Ba3MgO in Pm-3m, +2% biaxial strain in the (001) plane / SOGGA / mean density of states in a window of roughly ±0.2 eV centred on EF: 0.960 states/eV per atom / energy relative to the unstrained structure: 1.877 meV atom⁻¹ / average in-plane normal stress (+ tensile, − compressive): 0.526 GPa
AlTa2C in No. 160 / WC / mean density of states in a window of roughly ±0.2 eV centred on EF: 0.332 states/eV per atom / ⟨vF⟩: 5.685 10⁵ m/s
Ga2Cu3Y in No. 65, cell parameters taken from YCu3Al2 / SCAN / mean density of states in a window of roughly ±0.2 eV centred on EF: 0.334 states/eV per atom
SrIrAl4Si2 in P4/mmm / PBEsol / mean density of states in a window of roughly ±0.2 eV centred on EF: 0.227 states/eV per atom / polycrystalline shear modulus in the Voigt-Reuss-Hill approximation: 56.12 GPa / E_Hill: 141.4 GPa / C11: 168.8 GPa / C12: 58.41 GPa / C13: 65.33 GPa
NdIrSi3 in I4mm / PBEsol+U / mean density of states in a window of roughly ±0.2 eV centred on EF: 0.305 states/eV per atom / spin polarization near the Fermi level: 3.03 % / maximum spin magnetic moment on a single atom: 2.871 μ_B
Zn3MgSr in No. 119 / HSE06 / mean density of states in a window of roughly ±0.2 eV centred on EF: 0.462 states/eV per atom
TiRh2Al in Fm-3m / r2SCAN / mean density of states in a window of roughly ±0.2 eV centred on EF: 0.759 states/eV per atom / ⟨vF⟩: 2.812 10⁵ m/s
AuNa in No. 63 / optB88-vdW / mean density of states in a window of roughly ±0.2 eV centred on EF: 0.252 states/eV per atom / ⟨vF⟩: 10.74 10⁵ m/s
CuTiMg2 in No. 139, cell parameters taken from Mg2ZrCu / r2SCAN+SOC / mean density of states in a window of roughly ±0.2 eV centred on EF: 0.596 states/eV per atom
IrLaP in No. 109 / HSE12s / mean density of states in a window of roughly ±0.2 eV centred on EF: 0.452 states/eV per atom
Sn2Ru in No. 140, +0.8% isotropic strain within the (100) plane / HSE06 / mean density of states in a window of roughly ±0.2 eV centred on EF: 0.460 states/eV per atom / energy relative to the unstrained structure: 1.961 meV atom⁻¹ / average in-plane normal stress (+ tensile, − compressive): 2.074 GPa
SnPdAu2 in No. 119 / TM / mean density of states in a window of roughly ±0.2 eV centred on EF: 0.435 states/eV per atom / ⟨vF⟩: 7.556 10⁵ m/s